{"formula": "a-InGaZnO4 at a low density of 4.75 g/cm³", "case": "In atom (neighbours O at 2.00, 2.04, 2.06 and 2.32 Å; nearest metal Zn at 2.96 Å; 2.68 Å from the defect) at an O vacancy (charge +2; the missing O was bonded to 2 In and 1 Zn; nearest metals In at 2.5 Å, Zn at 2.6 Å, In at 2.7 Å, Ga at 3.3 Å and Ga at 3.6 Å)", "xc": "HSE06 ΔSCF on r2SCAN geometries", "remark": "not checked against measurements; a learned potential made the glass; the structure isn't a minimum in HSE06; includes a lasting rearrangement of the glass; without the cell's charged background, about 0.2 eV higher per unit of positive charge", "XPS chemical shift ΔEb of the In 3d level relative to its mean in the defect-free film [eV]": 0.91}